{"formula": "NiFe2(PO4)2", "sg": "P21/c", "xc": "r2SCAN+U", "stiffness matrix element C44 [GPa]": 59.5, "stiffness matrix element C55 [GPa]": 41.7, "stiffness matrix element C66 [GPa]": 40.5, "stiffness matrix element C15 [GPa]": -25.2, "stiffness matrix element C25 [GPa]": -13.8, "stiffness matrix element C35 [GPa]": -13.0}
{"formula": "BaPtSn2", "sg": "Cmcm", "xc": "r2SCAN meta-GGA", "stiffness matrix element C44 [GPa]": 17.1, "stiffness matrix element C55 [GPa]": 49.3, "stiffness matrix element C66 [GPa]": 9.8}
{"formula": "ZrBiAgS₄", "sg": "Imma", "xc": "r2SCAN meta-GGA", "stiffness matrix element C44 [GPa]": 29.9, "stiffness matrix element C55 [GPa]": 30.6, "stiffness matrix element C66 [GPa]": 14.7}
{"formula": "Zn₄Zr", "sg": "Fm3̄m", "xc": "r2SCAN meta-GGA", "stiffness matrix element C11 [GPa]": 148, "stiffness matrix element C12 [GPa]": 76.9, "stiffness matrix element C44 [GPa]": 81.9}
{"formula": "BeB2C2", "sg": "Pmmn", "xc": "r2SCAN meta-GGA", "stiffness matrix element C11 [GPa]": 772, "stiffness matrix element C12 [GPa]": -0.1, "stiffness matrix element C13 [GPa]": 131, "stiffness matrix element C22 [GPa]": 279, "stiffness matrix element C23 [GPa]": 0.0, "stiffness matrix element C33 [GPa]": 775}
{"formula": "BiO₄I", "sg": "Pca2₁", "xc": "r2SCAN+rVV10", "stiffness matrix element C44 [GPa]": 43.6, "stiffness matrix element C55 [GPa]": 35.3, "stiffness matrix element C66 [GPa]": 38.7}
{"formula": "Bi₈La₁₀O₂₇", "sg": "P1", "xc": "r2SCAN meta-GGA", "stiffness matrix element C44 [GPa]": 20.8, "stiffness matrix element C55 [GPa]": 36.4, "stiffness matrix element C66 [GPa]": 36.9, "stiffness matrix element C14 [GPa]": 1.2, "stiffness matrix element C15 [GPa]": 0.4, "stiffness matrix element C16 [GPa]": 0.2}
{"formula": "C₁₀H₁₀Cl₂N₂", "sg": "P1̄", "xc": "r2SCAN+rVV10", "stiffness matrix element C45 [GPa]": 1.8, "stiffness matrix element C46 [GPa]": -1.5, "stiffness matrix element C56 [GPa]": -1.2}